First-principles data

Formula	Symmetry	Case	expt.	Theory	Remark	Net magnetic moment [μB per atom]
HgMn3STe3	Amm2	on the lattice of HgZn3STe3	-	vdW-DF2	-	1.8
Ba2Er2O5	C2/m	-	-	r2SCAN+SOC	-	0.7
SnCo₂Nb	Fm3̄m	-	saturation moment per atom 0.13 μB (L2_1)	PBEsol+SOC	-	0.4
TiMoZrTe₆	R3	-	-	HSE12s	-	0.3
PdFe8	I4/mmm	-	-	PBEsol+SOC	-	2.3
Zr2Fe	Cmcm	-	-	PBEsol	-	0.0
FeSr₂O₂F₂	I4/mmm	-3.6% axial strain in the [110] direction	-	PBEsol	-	0.4
SnCrO₂	P6₃/mmc	(112̄0)-plane biaxial strain: +0.75%	-	r2SCAN+rVV10	-	0.7
CuAg₂Co	P4/mmm	-	-	HSE12s	-	0.7
FeSi-type chromium monogermanide	-	-	-	HSE12	-	1.9
Pd₂Mn₃	P4/mmm	-	-	PBEsol	not the ground state; doubtful	1.9
PdPtFeTa	I4̄m2	(001)-plane biaxial strain: +1%	-	HSEsol	-	0.5
RuScBa₂O₆	R3̄m	at the lattice parameters of Ba₂LaRuO₆	-	PBEsol	-	0.3
AlCo3Ge2	P6/mmm	-	-	r2SCAN+rVV10	-	0.1
CdV₂Cl₆	C2/m	-	-	rVV10	not the ground state	0.7
VInO₂	R3̄m	under +3% shear between [0001] and [11̄00]	-	r2SCAN	-	0.5
Pd₃V	Fmmm	-	-	PBEsol	-	0.1
Al₃Rh₂Mn	P4/mmm	(110)-plane biaxial strain: +3%	-	LDA	-	0.4
PtRuO₄	Cmmm	-	-	PBEsol	-	0.1
ZnGdAsO	R3̄m	-	-	HSE06	-	1.8
CoCrTa₂	Fm3̄m	at the lattice parameters of Ta₂CrRu	-	r2SCAN+SOC	-	0.3
Mn₂CaAs₂	P3̄m1	under biaxial strain of +3% in the (0001) plane, other dimensions fixed	-	HSE06	not the ground state	2.0
SnNiO₂	P6₃/mmc	-	-	LDA	not the ground state	0.3
iron dioxide	P4₂nm	-	-	HSE06	-	0.0
GdSrO₄	Cm	-	-	PBEsol+SOC	doubtful: the cells may be in different spin or electronic states, so their differences needn't come from the stated change	1.0
Pd₅AgV₂	I4/mmm	-	-	PBEsol+SOC	not the ground state	0.4
TiPt3S6Te2	P3m1	-	-	BEEF-vdW	-	0.0
CuPtF6	R-3	-1% uniaxial strain along [0001]	-	HSE06	-	0.1
MnCo	Pm3̄m	-	-	LDA	-	2.0
AgEuTeF	P4/nmm	at the lattice parameters of EuAgSeF	-	r2SCAN	-	1.8
Cu₃As₂O₈	P1̄	-	-	r2SCAN	not the ground state	0.2
SnMnCd	P4/nmm	-	-	PBEsol+SOC	not the ground state	0.0